DFT results

trigonal HfZrVN₃(112̄0) surface in P3m1, t_film = 6.3 Å by PBE (remark: doubtful) => vacuum work function 3.23 eV
tetragonal MnSnGe(100) surface in P4/nmm, t_film = 10.8 Å by LDA (remark: not the ground state) => vacuum work function 4.61 eV
L12 Fe₃Ni(111) surface, t_film = 4.0 Å by PBE => vacuum work function 4.59 eV
orthorhombic CuSn₄(110) surface in Ccce, t_film = 5.6 Å by PBE+D3 => vacuum work function 4.23 eV
monoclinic PtNiGeSi(010) surface in P2₁/m, t_film = 5.3 Å by optB88-vdW => vacuum work function 4.76 eV
Ta2Nb3N5 in Amm2, (010) surface, 7.4 Å film by WC => vacuum work function 4.20 eV
orthorhombic RuNi₃(100) surface in Pmmn, t_film = 8.2 Å by PBEsol => vacuum work function 5.25 eV
orthorhombic WRuO₄(100) surface in Cmmm, t_film = 13.6 Å by PBE => vacuum work function 5.63 eV
MnBi₂Te₄, neutral Bi_Mn in a sheet, 28-atom supercell by PBE => vacuum work function 3.11 eV
trigonal HfSTe in P3m1, freestanding sheet, 1-layer by rev-vdW-DF2 (remark: doubtful) => vacuum work function 4.18 eV
monoclinic AgCuO₂(010) surface in C2/m, t_film = 5.7 Å by PBE => vacuum work function 5.81 eV
alpha-MoSi2 in I4/mmm, (001) surface, 15.6 Å film by LDA => vacuum work function 4.61 eV [measured: MoSi2 (I4/mmm): work function = 4.5 eV (approximate mid-value of reported values)]